| formula | space group | case | method | remark | result |
|---|---|---|---|---|---|
| Ti2Ge5C7 | R3m | -1.2% biaxial strain parallel to (0001) | WC | - | computed smallest direct gap 1.364 eV |
| ScO2 | C2/m | +1.5% uniaxial strain along [100] | r2SCAN0 | - | computed band gap 6.3 eV |
| NbIrSn | F-43m | - | TASK | doubtful | hole mass (harmonic mean over directions) 0.668 m_e |
| ZrIrGe | P-6m2 | - | optB88-vdW | - | density of states within about 0.2 eV of the Fermi level 0.692 states/eV per atom; mean Fermi velocity 4.132 10⁵ m/s |
| TaCoAl | Imma | - | r2SCAN | - | density 10.80 g/cm³; mean distance to the nearest neighbour 2.533 Å; lattice constant a 4.923 Å; lattice constant b 4.977 Å; lattice constant c 6.698 Å; mean distance from the Co site to its 6 nearest neighbours 2.435 Å |
| ZnCdHgSe2Te | Cm | - | LDA | - | volume 28 Å³/atom |
| FePd | I41/amd | - | HSE06 | - | formation energy -0.3 eV/atom |
| MgIr3 | Imm2 | at 12 GPa | optPBE-vdW | without LO-TO splitting | highest zone-center phonon frequency 356 cm-1 |
| MgIr2Sn2 | P-3m1 | -1.5% biaxial strain parallel to (11-20) | PET-OMat-S (machine-learned potential) | - | lowest optical phonon at the zone centre (negative if imaginary) 71.82 cm⁻¹ |
| AlBAsSb | Pmm2 | uniaxial [001] strain of +3% | PBEsol | - | volume 21 Å³/atom |
| ordered GeS0.5Se1.5 | Pmn21 | - | PBEsol | - | computed band gap 0.0 eV |
| HgF | I4/mmm | - | r2SCAN+D3(BJ) | - | lowest optical phonon at the zone centre (negative if imaginary) 43.94 cm⁻¹ |
| Mg2AsN3 | Cmc21 | - | r2SCAN | - | volume 12 Å³/atom |
| MnF3 | Pm-3m | - | HSE06 | - | computed band gap 0.0 eV |
| ScGaAl2N4 | Cmmm | at 8 GPa | HSE06 | - | computed band gap 3.5 eV |
| Sr2SnF8 | C2/m | - | SevenNet-0 (machine-learned potential) | without LO-TO splitting | highest zone-center phonon frequency 570 cm-1 |
| ZrPdSn | F-43m | +1% biaxial strain parallel to (111) | HSE06 | - | computed smallest direct gap 1.401 eV; energy relative to the unstrained cell 3.123 meV/atom; mean in-plane stress, positive in tension 2.433 GPa |
| Ga3AlPBi3 | Pmm2 | cell parameters taken from Ga3AlPSb3 | r2SCAN | - | mean distance to the nearest neighbour 2.557 Å; mean distance from the Bi site to its 4 nearest neighbours 2.644 Å |
| W3MoSe8 | P-6m2 | on the lattice of W3MoS8 | r2SCAN+rVV10 | without LO-TO splitting | highest zone-center phonon frequency 372 cm-1 |
| AlGaTe3 | P21/m | - | r2SCAN+rVV10 | - | formation energy -0.4 eV/atom |
| KAg2YCl6 | R-3 | - | PBEsol | - | bulk modulus 15 GPa |
| Sc2TiZn | P4/mmm | - | MACE-MPA-0 (machine-learned potential) | - | shear modulus (Hill average) 39.82 GPa; Young's modulus (Hill average) 101.5 GPa; elastic constant C11 139.3 GPa; elastic constant C12 23.04 GPa; elastic constant C13 64.82 GPa; elastic constant C33 89.80 GPa |
| Sr2AsBr | R-3m | - | PET-OMAD-S (machine-learned potential) | without LO-TO splitting | highest zone-center phonon frequency 157 cm-1 |
| Nb2W2CN | I-4m2 | - | SevenNet-l3i5 (machine-learned potential) | - | volume 13 Å³/atom |
| MgCuTeF | P4/nmm | - | HSE06 | - | volume 17 Å³/atom |
| YAl | Cmcm | - | MACE-MPA-0 (machine-learned potential) | without LO-TO splitting | highest zone-center phonon frequency 273 cm-1 |
| AlB3N4 | P-43m | +1.5% uniaxial strain along [111] | PBEsol | - | computed smallest direct gap 3.370 eV |
| Ba8Ge2AsP | I4/mmm | - | SCAN | doubtful: it includes the strain energy of another functional's geometry | energy of mixing from Ba4GeP and Ba4GeAs in the P4/mmm structure 0.248 meV/atom |
| ZnCN2 | R-3m | - | LDA | - | elastic constant C33 466.9 GPa; elastic constant C44 6.46 GPa; Poisson's ratio (Hill average) 0.395 |
| IBr3Cl4 | Pm | - | HSE06+D3(BJ) | - | formation energy -0.3 eV/atom |
| Sc2Sb | P4/nmm | - | PBEsol | - | resistivity from phonons at 300 K (in the basal plane) 29.21 μΩ cm; resistivity from phonons at 300 K (along c) 172.3 μΩ cm; electron-phonon coupling constant λ 0.252; electrons' mean free path at 300 K 4.684 nm |
| ScTiAg8 | P4/m | - | PBEsol | - | bulk modulus 122 GPa |